C4H11NO2S (Pmn21) / r2SCAN+rVV10 / absolute value of the nuclear quadrupole coupling constant of nitrogen 4.35 MHz / highest nuclear quadrupole resonance frequency of nitrogen 3.73 MHz / principal component of the electric field gradient at the sulfur site -4.29 ×10²¹ V/m² / EFG asymmetry (S) 0.89 / absolute value of the nuclear quadrupole coupling constant of sulfur 7.20 MHz / highest nuclear quadrupole resonance frequency of sulfur 4.04 MHz
Ta3ZnN (Cmcm) / r2SCAN meta-GGA / elastic constant C44 118 GPa / elastic constant C55 122 GPa / elastic constant C66 176 GPa
Ni2Fe3 (Pmna) / r2SCAN meta-GGA / nearest-neighbour bond length d(Fe–Ni) 2.31 angstrom / nearest-neighbour Fe–Fe distance 2.46 angstrom
Rh4La2As3P (P-4m2) / r2SCAN meta-GGA / Bader partial charge averaged over La sites 1.60 e / Bader partial charge averaged over Rh sites -0.44 e / Bader partial charge averaged over As sites -0.33 e / Bader partial charge averaged over P sites -0.42 e
Ba2P3 (P21/c) / r2SCAN+rVV10 / elastic constant C46 0.7 GPa
Bi2Au3KRb2 (R-3m) / r2SCAN+rVV10 shifted to the HSE06 gap / ordinary-ray index of refraction at a wavelength of 589 nm 4.71 / refractive index n in the crystallographic c direction at λ = 589 nm 4.90
AuBa (Pnma) / r2SCAN meta-GGA / Re(ε) at 633 nm -3.8 / ε_2 at 633 nm 7.5
InAg (P21/m) / r2SCAN meta-GGA / elastic constant C46 7.1 GPa
Pd2Au3 (Cmcm) / r2SCAN meta-GGA / unscreened Drude plasma energy 5.17 eV / smallest eigenvalue of the unscreened plasma frequency tensor 4.94 eV / plasmonic quality factor −ε_1/ε_2 at 633 nm 0.37 / solar absorptivity of the opaque material 36 % / luminous transmittance T_lum for a 10 nm thin film 27 % / hyperbolic bandwidth 0.00 eV
GaBa3O5 (I4/mcm) / HSE06 hybrid DFT / electron band mass 1.70 m0
WRb3H7 (Fmm2) / r2SCAN meta-GGA / formation energy -0.19 eV per atom
Hf3Gd4O12 (P-1) / r2SCAN meta-GGA / electron band mass 2.10 m0